DFT results

r2SCAN-D4//ωB97X-D3(BJ) run on gaseous RuH2F2, name: difluorodihydridoruthenium (remark: not checked against measurements) finished: IP_vert = 10.53 eV, adiabatic IP (cation undergoes rearrangement) = 9.33 eV, EA (vertical) = 1.18 eV, AEA = 1.71 eV, anion vertical detachment energy = 2.16 eV
r2SCAN-D4//ωB97X-D3(BJ) run on gaseous WOI2, name: diiodooxotungsten (remark: not checked against measurements) finished: IP_vert = 8.08 eV, adiabatic ionisation energy = 8.04 eV, AEA = 1.91 eV
B2GP-PLYP-D3(BJ)//ωB97X-D3(BJ) run on gaseous IrF4, name: iridium tetrafluoride (remark: not checked against measurements) finished: IP_vert = 12.35 eV, EA (vertical) = 3.90 eV, AEA = 4.22 eV, anion vertical detachment energy = 4.53 eV
CCSD(T)//ωB97X-D3(BJ) run on gaseous TeF, name: tellurium monofluoride (remark: not checked against measurements) finished: IP_vert = 9.16 eV, adiabatic ionisation energy = 9.12 eV, EA (vertical) = 2.01 eV, anion vertical detachment energy = 2.18 eV
CCSD(T)//ωB97X-D3(BJ) run on gaseous Hmmp, name: 1-methoxy-2-methyl-2-propanol finished: IP_vert = 10.19 eV, adiabatic ionisation energy = 8.93 eV
CCSD(T)//ωB97X-D3(BJ) run on gaseous TaMe4, name: tetramethyltantalum (remark: not checked against measurements; a structure keeps a stray imaginary mode) finished: IP_vert = 6.09 eV, adiabatic ionisation energy = 5.74 eV, EA (vertical) = 0.03 eV, AEA = 0.24 eV
ωB97M-V//ωB97X-D3(BJ) run on gaseous GaH2(OH), name: dihydrido(hydroxo)gallium (remark: not checked against measurements) finished: IP_vert = 11.21 eV, adiabatic ionisation energy = 10.43 eV, AEA = 0.11 eV, anion vertical detachment energy = 0.93 eV
ωB97M-V//ωB97X-D3(BJ) run on gaseous RhClBr2, name: dibromochlororhodium (remark: not checked against measurements; a ground state's spin is unsure) finished: IP_vert = 9.81 eV, EA (vertical) = 3.10 eV, AEA = 4.21 eV
ωB97M-V//ωB97X-D3(BJ) run on gaseous Ga(OH2), name: aquagallium (remark: not checked against measurements) finished: IP_vert = 5.14 eV, adiabatic ionisation energy = 5.06 eV, AEA (anion consists of loosely bound fragments) = 0.36 eV, vertical detachment energy of the anion (weakly bound fragments) = 0.53 eV
B2GP-PLYP-D3(BJ)//ωB97X-D3(BJ) run on gaseous TeH(SiH3), name: hydrido(silyl)tellurium (remark: not checked against measurements) finished: IP_vert = 8.65 eV, adiabatic ionisation energy = 8.45 eV, AEA = 0.01 eV, anion vertical detachment energy = 1.29 eV
PBE0-D3(BJ)//ωB97X-D3(BJ) run on gaseous Al(MeCp)Me2, name: dimethyl(methylcyclopentadienyl)aluminium (remark: not checked against measurements) finished: IP_vert = 7.69 eV, adiabatic ionisation energy = 7.52 eV
B2GP-PLYP-D3(BJ)//ωB97X-D3(BJ) run on gaseous GaClI2, name: chlorodiiodogallium finished: IP_vert = 9.83 eV
r2SCAN-D4//ωB97X-D3(BJ) run on gaseous PhOMe, name: anisole (remark: this method's mean absolute error is over its lab check's limit) finished: IP_vert = 8.15 eV
PBE0-D3(BJ)//ωB97X-D3(BJ) run on gaseous InBr3, name: indium tribromide (remark: not checked against measurements) finished: IP_vert = 10.40 eV, adiabatic ionisation energy = 10.02 eV, EA (vertical) = 1.31 eV, AEA = 2.45 eV, anion vertical detachment energy = 3.32 eV
B2GP-PLYP-D3(BJ)//ωB97X-D3(BJ) run on gaseous Si(O)MeCl, name: chloro(methyl)oxosilicon (remark: not checked against measurements) finished: IP_vert = 10.72 eV, adiabatic ionisation energy = 10.16 eV, AEA = 1.01 eV, anion vertical detachment energy = 2.13 eV
B2GP-PLYP-D3(BJ)//ωB97X-D3(BJ) run on gaseous NiF(acac), name: (acetylacetonato)fluoronickel (remark: not checked against measurements) finished: IP_vert = 9.31 eV, AEA = 1.79 eV, anion vertical detachment energy = 2.11 eV